DFT results

According to r²SCAN+rVV10 with dielectric-dependent hybrid r²SCAN band edges, cubic GaAs (110) with a tetragonal CuInSe₂ (110) overlayer has a VBO (film − the substrate) of -0.19 eV. At the r²SCAN+rVV10 level, rhombohedral RbSmSe₂ (101̄4) with a tetragonal HgCdTe₂ (112) [zincblende (110)] overlayer shows a W_sep of 0.39 J m⁻², a closest atomic contact across the interface of 2.69 Å and an interface dipole potential step ΔV of 0.84 eV. According to r²SCAN, a Ni₃Cu electrode on HfO₂ (remark: a learned potential made the glass) has a vacuum work function of the separated metal slab of 4.290 eV and an unrelaxed work of separation of 1.810 J m⁻². At the r²SCAN level, AuSn on GaAs(001) shows an interface energy per unit area of 0.72 J m⁻². At the r²SCAN level, the MoRh₃/GaN (0001̄) interface shows an interface energy per unit area of 1.27 J m⁻². At the r²SCAN+rVV10 level, Fm-3m Al(111) on R-3m YOF(0001) shows a closest atomic contact across the interface of 1.92 Å and an interface dipole potential step ΔV of 0.87 eV. According to r²SCAN+rVV10 with HSE06 band edges, a body-centered tetragonal In (110)/cubic SrTe (100) Schottky contact (remark: this method failed a lab check: a barrier's change between two metals on one substrate) has an electron Schottky barrier of 1.03 eV and a hole Schottky barrier of 1.17 eV. At the r²SCAN with HSE06 band edges level, crystalline TaZrC2 on amorphous ZrO2 with 2 O/nm² between them (remark: a learned potential made the glass; doubtful) shows a hole Schottky barrier of 3.004 eV. At the r²SCAN level, the CuAl/SiGe (001) interface shows an interface energy per unit area of 1.03 J m⁻². According to HSE, Cl as an interstitial at the interface of NiSi2(001) on Si(001) (1.69×10¹⁴ per cm²) (remark: another sort of site lies lower; a lone dopant may differ; an idealized interface; the same calculation in r2SCAN failed its lab check) has an energy of segregation from the silicon interior to the interface of -1.87 eV, a dopant energy at the interface relative to that in bulk NiSi₂ of -4.23 eV, a partitioning energy (bulk NiSi₂ minus bulk Si) of 2.35 eV and a dopant-induced shift of the electron Schottky barrier of 0.29 eV. At the r²SCAN+rVV10 level, tetragonal InGaP₂ (100) [zincblende (110)] with an orthorhombic ScGe₂ (010) overlayer shows a closest atomic contact across the interface of 2.52 Å. According to r²SCAN with HSE06 band edges, the ZrSi₂/Si (001) interface, with P segregation (remark: this method failed its lab check) has an electron Schottky barrier of 0.20 eV and a hole Schottky barrier of 0.92 eV. At the r²SCAN+rVV10 with HSE06 band edges level, zinc-blende ZnTe (110) with an orthorhombic ScAlN₂ (110) [wurtzite (10-10)] overlayer shows a VBO (film − the substrate) of -1.66 eV and a CBO (film − the substrate) of 0.51 eV. According to r²SCAN, Sn in place of Si at the interface of NiSi2(111) on Si(111), type B (1.95×10¹⁴ per cm²) (remark: an idealized interface; this method failed its lab check) has an energy of segregation from the silicon interior to the interface of -0.26 eV, a dopant energy at the interface relative to that in bulk NiSi₂ of -0.83 eV, a partitioning energy (bulk NiSi₂ minus bulk Si) of 0.57 eV and a dopant-induced shift of the electron Schottky barrier of -0.10 eV. At the r²SCAN+rVV10 with HSE06 band edges level, tetragonal MgF₂ (100) with an orthorhombic LaOS (201) overlayer shows a VBO (film − the substrate) of 5.29 eV and a CBO (film − the substrate) of -1.83 eV. According to r²SCAN+rVV10, bilayer VI₂ (remark: this method failed a lab check: normal stiffness) has an interlayer normal stiffness of 35.6 GPa/nm.